{"compound": "Al3Y", "space_group": "P63/mmc, #194", "system": "Y-rich by 0.2 at.%", "method": "PBEsol + dilute-defect thermodynamics", "remark": "the same calculation in r2SCAN missed its lab check on diffusion in compounds; a lower path may exist", "effective activation energy at 300 °C of diffusion by the Y vacancy, formation plus migration (along c) [eV]": 7.20, "effective activation energy at 300 °C of diffusion by the divacancy, formation plus migration (along c) [eV]": 6.30, "effective activation energy at 300 °C of diffusion by the Y interstitial, formation plus migration (along c) [eV]": 4.30}